Within r2SCAN-D4//ωB97X-D3(BJ), gaseous W(CO)4(NCMe) (name: (acetonitrile)tetracarbonyltungsten) (remark: not checked against measurements) is found to have a vertical ionization potential of 7.98 eV, an ionization energy (adiabatic) of 7.35 eV, a vertical electron affinity of 1.00 eV and an anion VDE of 2.20 eV.
An O atom (bonded to 1 In and 2 Ga; 2.70 Å from the defect) at an O vacancy (charge 0; the missing O was bonded to 1 In, 1 Ga and 1 Zn; nearest metals In at 2.3 Å, Zn at 2.3 Å, Ga at 2.6 Å, Ga at 2.6 Å and Zn at 3.2 Å) in amorphous In-Ga-Zn oxide (In:Ga:Zn = 1:4:1) was studied in r²SCAN (remark: not checked against measurements; a learned potential made the glass; it may ionize in a larger cell; includes a lasting rearrangement of the glass; with the core hole its sign may differ), where its O 1s XPS binding energy shift (initial-state approximation) referenced to the mean of all O sites in the defect-free film equals -0.12 eV and its O 1s BE shift (initial state only, same atom, defective minus pristine) equals -0.27 eV.
Within r²SCAN, vacancy-mediated Re diffusion in Ru₂Al₃ (I4/mmm) (occupying the Ru lattice site, associated with a missing Ru atom) (remark: this method missed its lab check) is found to have an extrinsic diffusion activation energy (fixed vacancy concentration) of 2.85 eV.
Dissolved Be in Pd2Si (P-62m) (rich limits set by the pure elements or spontaneous vacancies, ignoring other compounds) was studied in optB86b-vdW on r2SCAN geometries (remark: not checked against measurements), where its Pd-rich equilibrium activation enthalpy of interstitial diffusion, with its most stable site as the zero of energy equals 2.87 eV and its Si-rich equilibrium activation enthalpy of interstitial diffusion, with its most stable site as the zero of energy equals 1.67 eV.
Within HSE06 on r2SCAN geometries, an extra Cr atom in hydrogenated amorphous silicon nitride (SiN:H) with 20% H (mean over cells' lowest sites) (remark: not checked against measurements; the glass is a bond-switching model; the guest binds to a flaw of the glass in some cells) is found to have a (+3/+2) thermodynamic transition level above the valence band edge of 0.09 eV and a (+2/0) thermodynamic transition level above the valence band edge of 2.20 eV.
Within PBEsol + Kubo-Greenwood, randomly placed Re atoms on Ru sites in Ru (P63/mmc) (25.0 per 100 lattice sites, atoms at rest, averaged over directions) is found to have a residual electrical resistivity of 12.8 μΩ-cm and a residual electrical resistivity normalized by defect concentration of 0.51 μΩ cm per % of sites.
the reaction IrCl(CO)3* → Ir(CO)3* + Cl* on Ir(111) precovered with 3.9 C2H5 per nm² (1.03 nm² cell) was studied in rev-vdW-DF2 (remark: the saddle has no imaginary mode on a rigid slab), where its Ir-Cl separation at the saddle point for the dissociating bond equals 2.75 Å, its net Bader charge on the adsorbate in the activated complex equals -0.66 e and its ZPE correction to the forward barrier equals -0.01 eV.
Si3H8 adsorbed on Ni/Si-terminated NiSi(111) precovered with 1.9 (EtCp) per nm² (1.54 nm² cell) was studied in r2SCAN+rVV10//rev-vdW-DF2 (remark: the same calculation in rev-vdW-DF2 missed its lab check on clean surfaces), where its binding energy to the surface (negative if bound) equals -0.79 eV.
An O atom (neighbours Ga at 1.84 Å (which has 4 O), Ga at 2.03 Å (5 O), Ga at 2.16 Å (5 O), In at 2.25 Å (6 O)) in In-Ga-Zn oxide (amorphous, 2:3:1 metal atomic ratio) (pristine structure from quench run 1, 1 eV line broadening, absolute energy scale set by the measured peak of ZnO) was studied in r2SCAN with half a core hole (remark: such values missed their lab check; a learned potential made the glass), where its X-ray absorption onset E_onset at the O K edge (0.25 Mb criterion) equals 532.77 eV, its center of gravity of the O K-edge absorption from 528 to 548 eV equals 538.99 eV, its O K-edge NEXAFS peak position (1st of 3) equals 535.3 eV, its O K-edge NEXAFS peak energy (2nd peak out of 3) equals 537.5 eV and its E_peak (O K-edge absorption, peak 3 of 3) equals 541.7 eV.
tetragonal (P42/nmc) HfO2 with Mg on 3.12% of the cation sites and Ta on 6.25% of the cation sites (stress-free, one quasi-random Hf29Ta2MgO64 cell) was studied in r2SCAN+rVV10 (remark: the tetragonal cell is distorted, and is tetragonal only on average), where its effective coordination of Ta atoms equals 5.3, its average first-shell bond length of Ta equals 1.980 Å, its effective coordination of Hf atoms equals 6.5, its average first-shell bond length of Hf equals 2.130 Å, its effective coordination of Mg atoms equals 5.5 and its average first-shell bond length of Mg equals 2.098 Å.
Substitutional Li (Li_{Al}) in Al (Fm-3m) was studied in r²SCAN (remark: not checked against measurements), where its E_sol(Li) vs. bulk Li equals -0.25 eV.
Within r²SCAN, As migration by the interstitial mechanism in C (Fd-3m) (path: the lowest for long-range travel, charge -1) (remark: a change of spin could lower the barrier; a rival form or path lies close; this method missed its lab check) is found to have a minimum eigenvalue of ΔP_ij = P_ij(saddle) − ⟨P_ij(ground state)⟩, averaged over orientations, P being the elastic dipole tensor (positive for expansion) of -24.7 eV, a middle eigenvalue of ΔP = P_saddle − ⟨P_ground state⟩, with ⟨ ⟩ the average over orientations (positive for lattice expansion) of -18.2 eV and a ΔP_max, largest principal elastic dipole of the transition state after subtracting the orientation-averaged ground-state dipole (positive for dilatation of the crystal) of 60.0 eV.
The band of the rock of CH3 bonded to Si (the lower in wavenumber of 2 such; one mode per cell) at the reacting site after the step SiMe2(NMe2)2 → SiMe2(NMe2)* + NMe2* on (0001)-oriented α-Al₂O₃ with a bare surface (1.4 nm² surface cell) was studied in GGA-PBEsol (remark: such values missed their lab check in r2SCAN+rVV10; other bonds also changed, which the equation doesn't show; the product may have lower forms), where its harmonic frequency ω equals 737 1/cm.
Within LAK on r2SCAN geometries, Si3Ge (P-4m2) with Sb on 1.04% of the Si sites (3.8×10²⁰ cm⁻³) (ordered alloy, periodic array of neutral dopants, site beside 2 Si and 2 Ge, at the undoped r2SCAN lattice, site symmetry mm2, no spin-orbit coupling) (remark: not checked against measurements; another form is close in energy, and other methods may prefer it) is found to have a band velocity at E_F normalised to the undoped value after correction for band folding by the dopant array of 0.99, a spectral weight retained by the unfolded band at E_F of 98 %, a site-projected band weight on Sb (Fermi surface) of 2.8 % and a projected weight of the undoped band on the atom to be replaced, at the Fermi surface of 0.7 %.
Within rev-vdW-DF2, an ordered monolayer of the phosphonic acid C11H23O3P (R-PO(OH)2 → RPO3H* + ½ H2, R = undec-10-enyl) on bare (110) surface of RuAl (3.19 molecules per square nanometre, with 2 in the computational cell) (remark: this kind of calculation missed its lab check; r2SCAN+rVV10's magnetism here may be an artefact) is found to have a d_SAM (top uncoated-surface atom to top adsorbate atom, excl. H) of 10.8 Å.
Within r²SCAN, Cd on Ga's site next to O on N's site in wurtzite GaN (P63mc) (charge 0) (remark: such values missed their lab check, which had only other elements) is found to have a Ga 2p binding-energy shift from the defect-free crystal in the initial-state approximation (average of 3 atoms 2.5 Å from the defect center) of 0.38 eV and a Ga 2p binding-energy shift from the defect-free crystal in the initial-state approximation (average of 2 atoms 4.1 Å from the defect center) of -0.18 eV.
Within rev-vdW-DF2, Al(CH3)2Cl2 adsorbed on Al-terminated D023-ZrAl3(110) is found to have a net atoms-in-molecules (AIM) charge of the adsorbate of -0.94 e, a work function change upon adsorption at one adsorbate per 1.47 nm² of 0.17 eV and an upper end of the adsorbate's harmonic vibrational spectrum of 3013 1/cm.
The band of the torsion of CH3 bonded to N (mixed with the skeletal bend at Hf bonded to three N and O; rock of CH3 bonded to N; 2 modes per cell) at the reacting site after the step Zn-O-H* + Hf(NMe2)4 → Zn-O-Hf(NMe2)3* + HNMe2 (earlier: ZnMe2 binds at O-H and loses Me as CH4, then H2O replaces the grafted group's Me with OH, releasing CH4) on (101) surface of α-cristobalite SiO₂ with 4.9 Q³ silanols/nm² (1.6 nm² surface cell) was studied in GGA-PBEsol (remark: not checked against measurements; the product may have lower forms), where its per-cell infrared absorption intensity for light polarized normal to the surface equals 5.7 km/mol.
the elementary step CCHCH₂CHCCH₂CH₂CO* + O* → CCHCH₂CHCCHCH₂CO* + OH* on Pt(111) was studied in harmonic transition-state theory on RPBE//rev-vdW-DF2, where its log10 of the forward rate constant in site⁻¹ s⁻¹ at 200 °C and unit coverages equals -1.4, its log10 of the forward rate constant in site⁻¹ s⁻¹ at 300 °C and unit coverages equals 1.2, its log10 of the forward rate constant in site⁻¹ s⁻¹ at 400 °C and unit coverages equals 3.1 and its base-10 logarithm of the per-site reverse rate constant in s⁻¹ at 300 °C and unit coverages equals 1.1.
C at the Si site near the SiO₂/polar 4H-SiC interfaces, model no. 3 (6.4 Å from the SiO₂/4H-SiC(000-1) interface (C face, interface 2), on the SiC side, site bonded to 4 C) was studied in HISS (remark: one site in one model; shallow levels aren't counted), where its stable charge state across the 4H-SiC band gap equals 0.00 e.
Within PBEsol ΔSCF on r2SCAN+rVV10 geometries, an In atom (in C2H6In; bonded to 2 C, and to 2 O of the surface) of the adsorbed product of the step O-H* + InMe3 → O-InMe2* + CH4 on (111) face of TiN with a full O adlayer, one-third H-capped, occupying the positions of the missing next N layer (adsorbate coverage of 1.08 per nm²) (remark: not checked against measurements; an idealized termination; the product may have lower forms) is found to have a work-function-corrected In 3d5/2 core-level shift relative to In bonded to 3 C in gaseous InMe3 (adsorbate-free surface Φ added) of -1.89 eV.
Ga replacing O (Ga_{O}) in IrO₂ (P4₂/mnm) was studied in r²SCAN, where its Ga Bader charge equals 1.31 e, its local magnetic moment on Ga equals 0 μB, its defect relaxation volume equals 8.8 Å^3, its d_min(Ga-O) equals 1.90 Å and its d_min(Ga-Ir) equals 2.33 Å.
Within r2SCAN molecular dynamics, one impact of a neutral 15 eV Ar atom on freestanding monolayer h-BN (incident along the normal, aimed at a point 0.1 Å from the middle of the widest gap between the top atoms, on a line that passes 1.35 Å from N at the top and 1.38 Å from B at the top, slab at 0 K) (remark: not checked against measurements; one trajectory, not a mean) is found to have a N_broken (slab bonds, final) of 0.00.
Within r2SCAN molecular dynamics, the recoil ejection of Ga from the surface of clean (110) surface of GaP (outward normal impulse on the gallium atom, bound to the surface via 3 phosphorus neighbors and recessed 0.60 Å from the highest atom, recoil energy 7.103 eV, one trajectory in a 1.25 nm² cell at 0 K) is found to have a peak retarding force on the recoiling gallium atom of 2.85 eV/Å, an outward z-displacement of Ga at max. force of 1.02 Å, a θ_exit (from the surface normal, as the Ga comes clear) of 10 deg, a kinetic energy of the outgoing gallium atom transverse to the surface normal as it comes free of 0.03 eV, a slab kinetic energy as the Ga atom clears the surface of 0.58 eV and a largest displacement of any substrate atom when the gallium atom breaks free of the surface of 0.57 Å.
the gas-phase ligand exchange Ru(C2H5)Cp(CO)2 + BCl3 → RuCpCl(CO)2 + BCl2CH2CH3 was studied in transition-state theory with Eckart tunneling on PBE0-D3(BJ)//ωB97X-D3(BJ) (remark: not checked against measurements), where its log10(k_∞/cm³ molecule⁻¹ s⁻¹) at 100 °C equals -20.9, its log10(k_∞/cm³ molecule⁻¹ s⁻¹) at 200 °C equals -19.8, its log10(k_∞/cm³ molecule⁻¹ s⁻¹) at 300 °C equals -19.0 and its log10(k_∞/cm³ molecule⁻¹ s⁻¹) at 400 °C equals -18.4.
Within LAK on r2SCAN geometries, InSb (F-43m) with O on 1.56% of the Sb sites (2.3×10²⁰ cm⁻³) (periodic array of neutral dopants, at the undoped r2SCAN+rVV10 lattice, no spin-orbit coupling) (remark: not checked against measurements) is found to have a doping-induced valence band edge shift (aligned at the host cores) of -0.031 eV, an unfolded spectral weight of the valence band maximum of 93 % and an O contribution to the valence band maximum of 0.4 %.
An O atom (bonded to 4 Zn; 3.06 Å from the defect) at an O vacancy (charge 0; the missing O was bonded to 2 In and 2 Zn; nearest metals Zn at 1.4 Å, In at 1.8 Å, Zn at 1.9 Å, In at 2.5 Å and In at 3.5 Å) in amorphous In-Ga-Zn oxide (In:Ga:Zn = 2:1:3) was studied in LAK on r2SCAN geometries (remark: such values missed their lab check; a learned potential made the glass), where its ¹⁷O QCC (C_Q) equals 2.86 MHz.
Within HSE06 on r2SCAN geometries, an O atom (bonded to 2 In and 1 Ga; 3.65 Å from the defect) at an O vacancy (charge +2; the missing O was bonded to 3 In; nearest metals In at 2.5 Å, In at 2.6 Å, In at 2.9 Å, Ga at 3.1 Å and In at 3.2 Å) in a-In-Ga-O (cation ratio In:Ga = 3:1) (remark: such values missed their lab check; a learned potential made the glass; includes a lasting rearrangement of the glass) is found to have a ¹⁷O QCC (C_Q) of -3.01 MHz.
Within HSE, a Ta–H defect pair (Ta_{Hf}–Hᵢ) in monoclinic HfO₂ (lowest formation energy configuration for each q) (remark: not checked against measurements) is found to have a relaxation volume ΔV_rel of the -1 charge state, Fermi energy at the valence band edge of 0.7 Å^3 and an Ω_rel for q = -1 with E_F at the conduction-band minimum of 0.6 Å^3.
Within r²SCAN, a Mg–vacancy defect pair (Mg_{Si}–V_{C}) in 4H-SiC (P6₃mc) (4H polytype, charge 0, Cs symmetry, local vibrational mode: the highest of 3, mostly of atoms other than the defect's Mg, in a phonon gap) (remark: its lab check passed, but had no case like this) is found to have a harmonic wavenumber shift Δν̃ of the ²⁶Mg-labelled defect relative to the ²⁴Mg defect of -1.0 1/cm and a ¹²C→¹³C isotope shift of the harmonic frequency for one C atom 2.10 Å from the defect's Mg of -14.4 1/cm.
the protonolysis reaction Ti(CH₃)Cl₃(g) + H₂O₂(g) → Ti(OOH)Cl₃(g) + CH₄(g) was studied in PBE0-D3(BJ)//ωB97X-D3(BJ) (remark: the same calculation in ωB97M-V missed its lab check on transition metals' reaction enthalpies), where its ΔH of reaction at 298 K equals -161.1 kJ mol⁻¹.
Interstitial Cr (Crᵢ) diffusion in bixbyite In₂O₃ (path: the lowest for long-range travel, charge +3) was studied in GGA-PBEsol (remark: depends on the cell's size; not checked against measurements), where its diffusion barrier equals 1.47 eV.